Calculated properties

When magnesite (MgCO<sub>3</sub>) in R-3c, rhombohedral (temperature: 300, grain: 20, mass of: C, mass: 72.6) is calculated with Boltzmann equation in the hybrid HSE06, with C's mass set to 72.6, the wave-like tunneling fraction of κ<sub>L</sub> at 300 K from the HSE06 Boltzmann transport equation with one element's atomic mass altered is 2.42 %, the four-phonon scattering fraction for heat-carrying phonons at 300 K (BTE, HSE06, one element's mass changed) is 6.7 %, the median mean free path for heat conduction at 300 K from the phonon Boltzmann equation with HSE06 and a modified mass for one element is 21.6 nm, the κ<sub>L</sub> along a at 300 K (HSE06 BTE, one element's mass changed) is 13.57 W/m·K, the BTE-calculated LTC along the b axis at 300 K using the HSE06 hybrid functional with one element assigned a different mass is 13.57 W/m·K and the c-axis lattice thermal conductivity κ<sub>l</sub> at T = 300 K from Boltzmann transport with the HSE06 hybrid functional and a modified mass for one element is 10.76 W/m·K. We ran Boltzmann equation in the hybrid HSE06, with Ge's mass set to 28.1 on AlLiGeSi<sub>6</sub>As<sub>2</sub> in P3m1, trigonal (temperature: 300, mass of: Ge, mass: 28.1) and found that its wave-like tunneling fraction of κ<sub>L</sub> at 300 K from the HSE06 Boltzmann transport equation with one element's atomic mass altered is 0.50 %, its four-phonon scattering fraction for heat-carrying phonons at 300 K (BTE, HSE06, one element's mass changed) is 8.5 %, its median mean free path for heat conduction at 300 K from the phonon Boltzmann equation with HSE06 and a modified mass for one element is 99.1 nm, its κ<sub>L</sub> along a at 300 K (HSE06 BTE, one element's mass changed) is 40.29 W/m·K, its BTE-calculated LTC along the b axis at 300 K using the HSE06 hybrid functional with one element assigned a different mass is 40.29 W/m·K and its c-axis lattice thermal conductivity κ<sub>l</sub> at T = 300 K from Boltzmann transport with the HSE06 hybrid functional and a modified mass for one element is 4.32 W/m·K. When TiPt<sub>2</sub>O<sub>6</sub> in P4<sub>2</sub>/mnm, tetragonal (temperature: 300, mass of: Pt, mass: 47.9) is calculated with Boltzmann equation in the hybrid HSE06, with Pt's mass set to 47.9, the wave-like tunneling fraction of κ<sub>L</sub> at 300 K from the HSE06 Boltzmann transport equation with one element's atomic mass altered is 1.32 %, the four-phonon scattering fraction for heat-carrying phonons at 300 K (BTE, HSE06, one element's mass changed) is 4.0 %, the median mean free path for heat conduction at 300 K from the phonon Boltzmann equation with HSE06 and a modified mass for one element is 76.5 nm, the κ<sub>L</sub> along a at 300 K (HSE06 BTE, one element's mass changed) is 34.08 W/m·K, the BTE-calculated LTC along the b axis at 300 K using the HSE06 hybrid functional with one element assigned a different mass is 34.08 W/m·K and the c-axis lattice thermal conductivity κ<sub>l</sub> at T = 300 K from Boltzmann transport with the HSE06 hybrid functional and a modified mass for one element is 40.42 W/m·K. We ran Boltzmann equation in the hybrid HSE06, with P's mass set to 10.8 on B<sub>6</sub>P in R-3m, rhombohedral (temperature: 300, grain: 2, mass of: P, mass: 10.8) and found that its wave-like tunneling fraction of κ<sub>L</sub> at 300 K from the HSE06 Boltzmann transport equation with one element's atomic mass altered is 0.16 %, its four-phonon scattering fraction for heat-carrying phonons at 300 K (BTE, HSE06, one element's mass changed) is 0.70 %, its median mean free path for heat conduction at 300 K from the phonon Boltzmann equation with HSE06 and a modified mass for one element is 651.4 nm, its κ<sub>L</sub> along a at 300 K (HSE06 BTE, one element's mass changed) is 222.83 W/m·K, its BTE-calculated LTC along the b axis at 300 K using the HSE06 hybrid functional with one element assigned a different mass is 222.83 W/m·K and its c-axis lattice thermal conductivity κ<sub>l</sub> at T = 300 K from Boltzmann transport with the HSE06 hybrid functional and a modified mass for one element is 219.49 W/m·K.